transition-state theory on RPBE with r2SCAN+rVV10's prefactor run on single Cu adatom on Cu(111) with a 3:1 Cu:Sb mixed surface layer (remark: not checked against measurements; the added element's arrangement is assumed; the prefactor is assumed, and may be tenfold off) finished: rate per path of exchange with a surface atom (25 °C) = 560 s⁻¹, rate per path of exchange with a surface atom (100 °C) = 46000 s⁻¹, rate per path of exchange with a surface atom (250 °C) = 7.1e+06 s⁻¹, rate per path of exchange with a surface atom (400 °C) = 1.2e+08 s⁻¹
transition-state theory on r2SCAN+rVV10 with PBEsol's prefactor run on single Ru adatom on Ta(110) with 0.25 ML Cr substituted into the top layer (remark: not checked against measurements; the program warned about an electronic state; the added element's arrangement is assumed; the prefactor is assumed, and may be tenfold off) finished: rate per path of exchange with a surface atom (25 °C) = 1.2e-08 s⁻¹, rate per path of exchange with a surface atom (100 °C) = 0.00014 s⁻¹, rate per path of exchange with a surface atom (250 °C) = 5.9 s⁻¹, rate per path of exchange with a surface atom (400 °C) = 2200 s⁻¹